Formula & Space group & Functional & Remark & Result \\
\hline
RuCr2BaO6 & C2/m, No. 12 & r²SCAN+U & - & heat of formation -2.23 eV atom⁻¹ \\
FeYAsO6 & P21/c, No. 14 & r²SCAN+U+rVV10 & the magnetic order is undecided & maximum atomic magnetic moment μ_max 3.75 μ_B; magnetization 0.06 T; magnetic energy difference ΔE = E_other − EFM (lowest-energy other order) -167 meV per magnetic atom \\
AuSiAs & Cc & r²SCAN+rVV10 & - & heat of formation -0.16 eV atom⁻¹ \\
ScMg4PS4 & I4/m, No. 87 & diffusion Monte Carlo on cohesion (with LDA's fixed nodes) & - & cohesive energy E_coh from diffusion quantum Monte Carlo 4.13 eV atom⁻¹ \\